First-principles data

r2SCAN meta-GGA predicts that the (11-1) surface plane of Y<sub>2</sub>Mo<sub>3</sub>Ge<sub>4</sub> [P2<sub>1</sub>/c] has an E<sub>vac</sub> − E<sub>F</sub> of 4.3 eV.
r2SCAN meta-GGA predicts that the (131) surface of Sc2ZrN3 [C2/m] has an E<sub>vac</sub> − E<sub>F</sub> of 2.1 eV.
r2SCAN meta-GGA gives the (11-24) surface plane of NiAs-type titanium monoantimonide an E<sub>vac</sub> − E<sub>F</sub> of 4.1 eV.
r2SCAN meta-GGA gives the (11-20) surface plane of Ag<sub>6</sub>Au<sub>7</sub> [R-3m] an E<sub>vac</sub> − E<sub>F</sub> of 4.8 eV.
r2SCAN meta-GGA predicts that the (110) surface of Ag2TiIn [Fm-3m] has an E<sub>vac</sub> − E<sub>F</sub> of 4.4 eV.
r2SCAN meta-GGA predicts that the (11-22) surface of Ti5Sn3 [P63/mcm] has an E<sub>vac</sub> − E<sub>F</sub> of 4.0 eV.
r2SCAN meta-GGA predicts that the (10-12) surface plane of TaVB<sub>4</sub> [P6/mmm] has an E<sub>vac</sub> − E<sub>F</sub> of 4.5 eV.
r2SCAN meta-GGA gives the (021) surface plane of YSn<sub>2</sub> [Cmcm] an E<sub>vac</sub> − E<sub>F</sub> of 4.3 eV.
r2SCAN meta-GGA gives the (112) surface plane of Fe<sub>3</sub>GaSi<sub>2</sub> [P4/mmm] (nonmagnetic calculation) an E<sub>vac</sub> − E<sub>F</sub> of 4.8 eV.
r2SCAN+rVV10 gives the (112) surface plane of PdAu<sub>3</sub> [I4/mmm] an E<sub>vac</sub> − E<sub>F</sub> of 5.3 eV.
r2SCAN meta-GGA predicts that the (104) surface plane of Sc<sub>4</sub>PdZn<sub>3</sub> [P4/mmm] has an E<sub>vac</sub> − E<sub>F</sub> of 3.8 eV.
r2SCAN meta-GGA predicts that the (114) surface plane of Er<sub>3</sub>Cu<sub>4</sub>Ge<sub>4</sub> [Immm] has an E<sub>vac</sub> − E<sub>F</sub> of 4.0 eV.
r2SCAN meta-GGA predicts that the (031) surface plane of HoFeCo [Imma] has an E<sub>vac</sub> − E<sub>F</sub> of 3.2 eV.
r2SCAN meta-GGA gives the (112) surface plane of SrPd<sub>2</sub>As<sub>2</sub> [I4/mmm] an E<sub>vac</sub> − E<sub>F</sub> of 3.9 eV.
r2SCAN meta-GGA gives the (10-2) surface of Magnéli phase V5O9 [P-1] an E<sub>vac</sub> − E<sub>F</sub> of 5.0 eV.
r2SCAN meta-GGA gives the (100) surface of SrPtCd [Pnma] an E<sub>vac</sub> − E<sub>F</sub> of 2.5 eV.
r2SCAN+rVV10 predicts that the (02-21) surface plane of Nb<sub>2</sub>CuAl<sub>3</sub> [R-3m] has an E<sub>vac</sub> − E<sub>F</sub> of 4.4 eV.
r2SCAN+rVV10 gives the (10-10) surface plane of CoPdSb<sub>2</sub> [P-3m1] an E<sub>vac</sub> − E<sub>F</sub> of 4.8 eV.
r2SCAN+rVV10 gives the (001) surface of Zr3RhO [Cmcm] an E<sub>vac</sub> − E<sub>F</sub> of 3.2 eV.
r2SCAN meta-GGA predicts that the (211) surface plane of Zr<sub>2</sub>WSi<sub>2</sub> [P4/mbm] has an E<sub>vac</sub> − E<sub>F</sub> of 4.1 eV.
r2SCAN meta-GGA gives the (103) surface plane of Zr<sub>2</sub>Zn [I4/mmm] an E<sub>vac</sub> − E<sub>F</sub> of 4.2 eV.
r2SCAN+rVV10 gives the (40-1) surface of In3Se2S2 [C2/m] an E<sub>vac</sub> − E<sub>F</sub> of 4.4 eV.
r2SCAN meta-GGA gives the (110) surface plane of Hf<sub>3</sub>Ir [I-42m] an E<sub>vac</sub> − E<sub>F</sub> of 3.7 eV.
r2SCAN meta-GGA predicts that the (51-1) surface plane of Fe<sub>8</sub>In<sub>2</sub>Si [C2/m] has an E<sub>vac</sub> − E<sub>F</sub> of 4.5 eV.